Formula; Space group; Theory; Maximum spin magnetic moment on a single atom [μB]
potassium hexafluoroiridate(V); R-3m, #166; LDA; 1.152